DFT results

Compound & Case & Method & Remark & Result \\
\hline
monoclinic (P21/c) Hf0.5Zr0.5O2 with Te on 3.12% of the cation sites & stress-free, one quasi-random Zr16Hf15TeO64 cell & HSE06 & not checked against measurements & theoretical E$_{gap}$ (counting any defect levels) 4.53 eV \\
B-doped wurtzite AlN with B on 8.33% of cation sites & ε = -1% (biaxial), (0001) film, Al$_{44}$B$_{4}$N$_{48}$ SQS supercell, collective wurtzite-to-wurtzite inversion via the layered-hexagonal geometry & HSE06 on r²SCAN+rVV10 geometries & - & theoretical E$_{gap}$ (at the transition state) 5.03 eV \\
Hf$_{0.5}$Zr$_{0.5}$O$_{2}$ with the monoclinic P21/c structure, Sc acceptors on 6.25% of the cation sublattice, O-site vacancies (1.56%) providing charge compensation & polar-phase (111) in-plane lattice, ε$_{∥}$ = +1%, this phase in its lowest-energy epitaxial orientation, single quasirandom Hf$_{15}$Zr$_{15}$Sc$_{2}$O$_{63}$ supercell & HSE06 on r²SCAN+rVV10 geometries & not checked against measurements & theoretical E$_{gap}$ (counting any defect levels) 5.10 eV \\
180° domain wall on the (110) plane of Pca2_1 HfO$_{2}$ & with the tetragonal pattern kept and the polar layers in register & r²SCAN+rVV10 & not checked against measurements & theoretical E$_{gap}$ (of a single domain, on the supercell's k-mesh) 4.99 eV; theoretical E$_{gap}$ (with the walls, on the supercell's k-mesh) 4.94 eV; valence band maximum relative to that of a single domain 0.07 eV; CBM relative to the single-domain CBM 0.02 eV \\